- a-PrYO3/4H-SiC heterojunction: r²SCAN with hybrid band edges (remark: a learned potential made the glass; this method failed a lab check: barrier for electrons; 4f levels left out) electron injection barrier 0.0820 eV
- Fm-3m Pb(110) on Pnma Sb2Se3(100): r²SCAN+rVV10 minimum interfacial distance 3.05 Å, interface dipole Δ -0.451 eV
- Pt(110) [Fm-3m]/Cu2SnS3(010) [Cc]: r²SCAN+rVV10 with HSE06 band edges (remark: this method failed a lab check: a barrier's change between two metals on one substrate) n-type barrier height -0.120 eV, p-type barrier height 0.722 eV
- BaHI(001) [P4/nmm] on a ScAlO3(100) [Pnma] substrate: r²SCAN+rVV10 work of separation 0.719 J m⁻², minimum interfacial distance 2.81 Å, interface dipole Δ 0.495 eV
- LaTe(100) [Fm-3m] on a BP(110) [F-43m] substrate, lattice match 2: r²SCAN+rVV10 minimum interfacial distance 2.78 Å, interface dipole Δ -2.23 eV
- SrWO4(001) [I41/a] on a LiOH(001) [P4/nmm] substrate: r²SCAN+rVV10 work of separation 0.301 J m⁻², minimum interfacial distance 1.74 Å, interface dipole Δ 0.931 eV
- NiAs-type TiSb: r2SCAN G-modulus 47 GPa, Young's modulus (Y) 120 GPa
- Fm-3m Ag(111) on I4/m Hf5Te4(110): r²SCAN+rVV10 work of separation 1.30 J m⁻², minimum interfacial distance 2.89 Å, work function difference (Ag minus Hf5Te4) 1.04 eV
- In0.125Ga0.875As0.0625Sb0.9375/InAsSb (Sb fraction 0.0625) interface on GaSb(001): HSE06 with spin–orbit coupling conduction band offset of InAs0.9375Sb0.0625 with respect to In0.125Ga0.875As0.0625Sb0.9375 -0.714 eV, valence band offset of In0.125Ga0.875As0.0625Sb0.9375 with respect to InAs0.9375Sb0.0625 0.510 eV, calculated band gap Eg of In0.125Ga0.875As0.0625Sb0.9375 0.413 eV, calculated band gap Eg of InAs0.9375Sb0.0625 0.208 eV
- 1L GeSe supported on Ru(0001): r²SCAN+rVV10 with HSE06 band edges (remark: the sheet didn't stay whole; this method failed a lab check: a barrier's change between two contacts, against spectra) n-type barrier height 0.877 eV, p-type barrier height 0.993 eV
- BeTe(110) [F-43m] on a K3P(10-10) [P63/mmc] substrate: r²SCAN+rVV10 work of separation 0.233 J m⁻², minimum interfacial distance 3.54 Å, interface dipole Δ 1.43 eV
- Cu(111) [Fm-3m] on a NaO(10-10) [P-62m] substrate, lattice match 2: r²SCAN+rVV10 (remark: this method failed a lab check: work of separation) work of separation 1.06 J m⁻²
- Fm-3m Cs2PbCl6(110) on F-43m CuCl(110): r²SCAN+rVV10 with HSE06 band edges valence band offset of Cs2PbCl6 with respect to CuCl -0.910 eV, conduction band offset of Cs2PbCl6 with respect to CuCl -0.850 eV
- LaAl0.5Sc0.5O3/SrHf0.25Sn0.75O3 on Ba0.5Pb0.5Zr0.5Ge0.5O3(001): a dielectric-dependent hybrid with spin–orbit coupling valence band offset of LaAl0.5Sc0.5O3 with respect to SrHf0.25Sn0.75O3 0.612 eV, calculated band gap Eg of LaAl0.5Sc0.5O3 6.21 eV, calculated band gap Eg of SrHf0.25Sn0.75O3 5.40 eV
- Ca(110) [Fm-3m]/RuGe(110) [P213]: r²SCAN+rVV10 with HSE06 band edges (remark: this method failed a lab check: a barrier's change between two metals on one substrate) n-type barrier height 0.370 eV, p-type barrier height 0.180 eV
- Cr3Si(110) [Pm-3n] on a Rb2PtS2(011) [Immm] substrate: r²SCAN+rVV10 minimum interfacial distance 2.27 Å, interface dipole Δ 2.65 eV